Compound  Case  Theory  Remark  Result
amorphous InGaZnO₄ generated with a cooling rate of 270 K/ps  In atom (neighbours O at 2.03, 2.11, 2.14, 2.20 and 2.22 Å; nearest metal In at 3.19 Å; 4.32 Å from the defect) at an O vacancy holding one H (charge 0; as H on metal; the missing O was bonded to 1 In, 1 Ga and 1 Zn; nearest metals Zn at 1.7 Å, In at 2.1 Å, Ga at 2.5 Å, Zn at 3.2 Å and Zn at 3.5 Å)  LAK on r2SCAN geometries  a learned potential made the glass; this form is never the stable one in HSE06  N_s↑ − N_s↓ in the atom's PAW sphere 0.002 electrons; p contribution to the atom's net spin in its projector augmented-wave (PAW) sphere 0.001 electrons; d-orbital spin population in the atom's PAW sphere 0.001 electrons
hydroxylated α-cristobalite SiO₂(101) (single silanols, 4.9 OH/nm²)  Ga atom (in C4H10Ga; bonded to 2 C, and to 2 O of the surface) of the adsorbed product of the step O-H* + GaEt3 → O-GaEt2* + C2H6, coverage 0.61 × 10¹⁴ cm⁻²  HSE06 ΔSCF on r2SCAN+rVV10 geometries  its lab check passed, but had no case like this; its calibration, in a metal, may not carry over; the product may have lower forms  BE(Ga 2p3/2) relative to E_vac of the surface prior to adsorption (single-line experimental calibration) 1122.78 eV
fully passivated Si(100)-2×1 with one NH₂ on each dimer atom along one side of the row and one H on each along the other  band of the antisymmetric N-H stretch of NH2 bonded to Si (4 modes per cell) at the reacting site before the step N-H* + MoO2Cl2 → N-MoO2Cl* + HCl, 1.2 nm² per periodic cell  DFT (PBEsol)  not checked against measurements; rough, from few k-points  infrared intensity per cell, sum of the two in-plane polarizations 260 km/mol
borophosphosilicate glass (Si₂₈B₆P₄O₇₅, B:P:Si = 3:2:14)  reaction P-O + H2 → P-H + H-O of one molecule with one P-O bond, for one 1.56 Å P–O bond chosen for a low-energy transition state, attacked P bonded to 4 O, leaving O bonded to 1 P and 1 Si with a bond angle of 152°  PBE0-D3(BJ) on r2SCAN+rVV10 geometries  the same calculation in r2SCAN+rVV10 missed its lab check on reaction energies; the glass is a bond-switching model; other bonds change too  reaction energy relative to the gas-phase molecule and the pristine glass (negative = exothermic) 0.43 eV
Sc/Nb-codoped ZrO₂ in the antipolar Pbca phase, 3.12 cation% Sc and 3.12 cation% Nb  stress-free, Zr₃₀ScNbO₆₄ SQS supercell, one configuration  r2SCAN+rVV10  -  effective coordination of O atoms 3.4; average bond length l_av of O 2.142 Å
H interstitial in 1:2:1 (In:Ga:Zn) amorphous In-Ga-Zn oxide  -1 charge state, Ga–OH–Zn hydroxyl, d(Ga–O) = 1.88 Å, d(Zn–O) = 2.07 Å, d(H···O) = 2.73 Å to the next O  r2SCAN meta-GGA  a learned potential made the glass; this method's wavenumbers just missed their lab check  harmonic vibrational frequency of the O-H stretch 3710 cm^-1; d_O-H 0.969 Å; q_Bader(H) 0.59 e
MeOH adsorbed on Co(0001), with a full layer of H in fcc hollows  1.19 intact molecules per nm²  r2SCAN+rVV10  not checked against measurements  E_ad (negative values indicate attraction to the surface) -0.27 eV
hydroxylated α-Al₂O₃(0001) surface with 15.3 bridging OH groups per nm²  ordered monolayer of the silanetriol C10H7F17O3Si (O-H* + R-Si(OH)3 → O-Si(OH)2R* + H2O, R = 1H,1H,2H,2H-perfluorodecyl), surface density 3.41 molecules per nm², 2 in each cell  rev-vdW-DF2  the silanes aren't cross-linked  number of tail bonds in the gauche conformation 0 per cell; average number of molecule–surface bonds 1 per molecule; mean d(Si_mol–O_surf) 1.65 Å
bare AlN(10-10)  band of the Mo-Cl stretch of Cl bonded to Mo (mixed with the motion of the slab's own bonds; one mode per cell) at the reacting site after the step MoO2Cl2 → MoO2Cl* + Cl*, 0.9 nm² per periodic cell  rev-vdW-DF2  the product may have lower forms  mean bond distance of the stretching bonds 2.284 Å
In-Ga-Zn oxide (amorphous, 3:2:1 metal atomic ratio)  In atom (neighbours O at 2.06, 2.10, 2.11, 2.14 and 2.24 Å; nearest metal Ga at 2.98 Å; 6.04 Å from the defect) at an O vacancy holding one H (charge 0; as H on metal; the missing O was bonded to 2 In, 1 Ga and 1 Zn; nearest metals Ga at 1.9 Å, In at 2.4 Å, Zn at 2.5 Å, In at 2.6 Å and In at 3.6 Å)  HSE06 on r2SCAN geometries  a learned potential made the glass; it may ionize in a larger cell; this form is never the stable one in HSE06  N_s↑ − N_s↓ in the atom's PAW sphere 0.002 electrons; p contribution to the atom's net spin in its projector augmented-wave (PAW) sphere 0.000 electrons; d-orbital spin population in the atom's PAW sphere 0.000 electrons
m-ZrO₂ (1̄01) slab in vacuum (P21/c, 10 cation layers)  without adsorbed species  one-shot HSE06 on r2SCAN+rVV10 orbitals and geometries  this method missed its lab check; the k-mesh can miss a band edge  E_vac − E_VBM(bulk) averaged over both surfaces 7.29 eV
bare W(110) surface  reaction Hf(NMe2)4 → C8H23HfN4* + H* (by C-H scission; Hf(NMe2)4 = tetrakis(dimethylamido)hafnium) at a full inhibitor layer of 2,2,6,6-tetramethyl-3,5-heptanedione (enol) (bound by Hthd → C11H19O2* + ½ H2; 1.3 per nm²), in-plane cell area 1.48 nm²  r2SCAN+rVV10  not checked against measurements  transition-state energy referenced to the reactants at infinite separation 0.21 eV; activation energy from the adsorbed state 1.14 eV; change in transition-state energy on inhibition, inhibited minus uninhibited, most favourable site on each surface 3.83 eV